First-principles data

ordered Si0.5Ge0.5 in P-6m2 (ε_[11-20] = +2%, uniaxial) was studied in Tersoff (force field), where its E_strained − E_unstrained equals 3.840 meV atom⁻¹ and its uniaxial tensile stress (negative in compression) equals 2.899 GPa.
Na2TaNbO6 in Amm2 (+0.8% uniaxial strain along [010]) was studied in PBE, where its E_strained − E_unstrained equals 0.480 meV atom⁻¹ and its uniaxial tensile stress (negative in compression) equals 1.560 GPa.
Ag3Cu2NiSn2 in Amm2 (-0.75% biaxial strain in the (010) plane) was studied in PET-OMat-S (machine-learned potential), where its E_strained − E_unstrained equals 0.691 meV atom⁻¹ and its average in-plane normal stress (+ tensile, − compressive) equals -0.898 GPa.
rutile hafnium(IV) oxide in P4_2/mnm (ε_[110] = +2%, uniaxial) was studied in CHGNet 0.3.0 (machine-learned potential), where its E_strained − E_unstrained equals 5.164 meV atom⁻¹ and its uniaxial tensile stress (negative in compression) equals 6.462 GPa.
Ge7Si in Cmm2 (+2% biaxial strain in the (001) plane, other dimensions held) was studied in r2SCAN, where its E_strained − E_unstrained equals 9.770 meV atom⁻¹ and its average in-plane normal stress (+ tensile, − compressive) equals 3.527 GPa.
Within CHGNet 0.3.0 (machine-learned potential), ordered Ge0.5Si0.5O2 in I4_1md ((001) in-plane biaxial strain of -0.5%) is found to have an E_strained − E_unstrained of 0.519 meV atom⁻¹ and an average in-plane normal stress (+ tensile, − compressive) of -1.986 GPa.
Within PET-MAD-S 1.6 (machine-learned potential), ordered Al0.5In0.5GaO3 in P-3m1 ((0001) in-plane biaxial strain of +0.5%) is found to have an E_strained − E_unstrained of 0.718 meV atom⁻¹ and an average in-plane normal stress (+ tensile, − compressive) of 2.122 GPa.
Within PET-OMAD-S (machine-learned potential), NaZn2Al2 in I4/mmm ([001]–[110] shear strain: +1.2%) is found to have an E_strained − E_unstrained of 0.233 meV atom⁻¹ and a σ_shear of 0.327 GPa.
Within PET-OMat-S (machine-learned potential), ordered AlSb0.5As0.5 in R3m ((0001) in-plane biaxial strain of -0.8%) is found to have an E_strained − E_unstrained of 1.273 meV atom⁻¹ and an average in-plane normal stress (+ tensile, − compressive) of -0.979 GPa.
Within PBE, LuPtSn in P-62m ((0001) in-plane biaxial strain of +3%) (remark: doubtful) is found to have an E_strained − E_unstrained of 11.49 meV atom⁻¹.
Within PET-MAD-S 1.6+D3(BJ) (machine-learned potential), TiZrS4 in P3m1 (+0.75% uniaxial strain along [11-20]) is found to have an E_strained − E_unstrained of 0.459 meV atom⁻¹ and a uniaxial tensile stress (negative in compression) of 0.940 GPa.
Within PET-OMAD-S (machine-learned potential), Nb2C in Pnma (+2.25% biaxial strain in the (001) plane, other dimensions held) is found to have an E_strained − E_unstrained of 19.75 meV atom⁻¹ and an average in-plane normal stress (+ tensile, − compressive) of 9.846 GPa.